KIr2BeB (I4mm) by DFT-r2SCAN -> net moment 0.00 μB per atom
Sr3GaP3 (Cmce) by DFT-r2SCAN -> net moment 0.00 μB per atom
RuSb₂Te (P-1) by r2SCAN+rVV10 -> net moment 0.00 μB per atom
GaSbO₄ (I4₁md) by DFT-r2SCAN -> net moment 0.00 μB per atom
SnSb₂Te₄ (R-3m) by vdW-DF3-opt2 -> net moment 0.00 μB per atom
Ga₂Ni₄Sr₆O₁₇ (P-1) by r2SCAN+U -> net moment 0.00 μB per atom
Al₃Ni₂La (Cmcm) by DFT-r2SCAN -> net moment 0.00 μB per atom
AlNaH₄ (I4₁/a) by DFT-r2SCAN -> net moment 0.00 μB per atom
Ga₂Os₂Ti (I4/mmm) by DFT-r2SCAN -> net moment 0.00 μB per atom
K2Sn2O3 (I213) by DFT-r2SCAN -> net moment 0.00 μB per atom
PbBaOI₂ (C2/m) by r2SCAN+rVV10 -> net moment 0.00 μB per atom
CuCoHf₂Ge₂ (P3m1) by DFT-r2SCAN -> net moment 0.00 μB per atom
PbAu₂Pa (Fm-3m) by DFT-PBE -> net moment 0.00 μB per atom
RhLaSb (Pnma) by r2SCAN+rVV10 -> net moment 0.00 μB per atom
Ag₂LiPO₄ (I-4) by DFT-r2SCAN -> net moment 0.00 μB per atom
RuAcGe (P4/nmm) by DFT-r2SCAN -> net moment 0.00 μB per atom
La6ThO10(O2) (P2/m) by DFT-r2SCAN -> net moment 0.00 μB per atom
Ruddlesden-Popper TiYNaO₄ (Pbcm) by DFT-r2SCAN -> net moment 0.00 μB per atom
Mg2Zn11 (Pm-3) by DFT-r2SCAN -> net moment 0.00 μB per atom
Pr3FeAl3Si2 (P-62m) by DFT-r2SCAN (remark: 4f moments left out) -> net moment 0.00 μB per atom
BiTl₃O₃ (Cm) by r2SCAN+rVV10 -> net moment 0.00 μB per atom
InPd₄Sb₃ (Imm2) by r2SCAN+rVV10 -> net moment 0.00 μB per atom
Na3IrCl6 (P-31c) by DFT-r2SCAN -> net moment 0.00 μB per atom
Zn₄P₆ON₁₂ (I-43m) by DFT-r2SCAN -> net moment 0.00 μB per atom